Calculated properties

Within transition-state theory on r2SCAN+rVV10, the reaction Si-OH + HBr → Si-Br + H2O of one molecule with one Si-OH bond in amorphous SiO$_2$ (OH/Si = 1/6, modeled as Si$_{36}$O$_{75}$H$_6$) (scission of one typical 1.61 Å bond, first shell of attacked Si: 4 O, of departing O: 1 H + 1 Si, O-centered angle involving this bond 120°) (remark: not checked against measurements; the glass is a bond-switching model; may be several orders of magnitude too high; rough, as the saddle's unstable mode wasn't resolved; leaves out any barrier to the bond's final parting; no tunnelling or back reaction) is found to have a decadic logarithm of the rate coefficient in s⁻¹ for a molecule in the site neighbouring the bond at 25 °C of 9.9 and a log10 of the reaction rate per bond in s⁻¹ at 25 °C, in equilibrium with the gas at 1 bar of -12.1.
The reaction Si-O + NH3 → Si-NH2 + H-O of one molecule with one Si-O bond in amorphous HfSiO4 (at one 1.6 Å bond picked for a low transition state, with the attacked Si bonded to 4 O, and the leaving O to 2 Si at an angle of 130° to the bond) was studied in transition-state theory on r2SCAN+rVV10 (remark: not checked against measurements; a learned potential made the glass; other bonds change too; the search is unsure in glasses with a metal; includes the molecule's move from another atom, where it may react more easily; the attacked bond doesn't fully break; no tunnelling or back reaction), where its decadic logarithm of the rate coefficient in s⁻¹ for a molecule in the site neighbouring the bond at 400 °C equals 2.7 and its decadic logarithm of the rate coefficient in s⁻¹ for a molecule in the site neighbouring the bond at 900 °C equals 7.2.
Within r2SCAN+rVV10 + harmonic transition-state theory on rescaled rev-vdW-DF2 geometries and vibrations, boron ingress at the stepped (211) face of iridium (1.4 B nm⁻², initial state: lowest-energy site ≤ 2.15 Å deep, final state: lowest-energy site 2.15–4.3 Å deep) (remark: not checked against measurements) is found to have a log₁₀[k(200 °C)/s⁻¹] of -13.6, a log₁₀[k(300 °C)/s⁻¹] of -9.0 and a log₁₀[k(400 °C)/s⁻¹] of -5.7.
inward diffusion of N at the Ru(10-11) surface (the most weakly bound atom of an adsorbed layer of 4.5 N atoms/nm² (3 per cell), with the others left on the surface, from its most stable site on the surface to that up to 2.15 Å deep) was studied in RPBE + harmonic transition-state theory on rescaled rev-vdW-DF2 geometries and vibrations (remark: not checked against measurements), where its log₁₀[k(200 °C)/s⁻¹] equals -6.7, its log₁₀[k(300 °C)/s⁻¹] equals -3.1 and its log₁₀[k(400 °C)/s⁻¹] equals -0.7.